Simulation summary

HF/α-Al2O3(1-102) adsorption system (8.2 molecules nm⁻², initially clean surface), periodic surface cell, 1.22 nm² in area | r2SCAN+rVV10 | number of severed backbonds in the slab cell: 0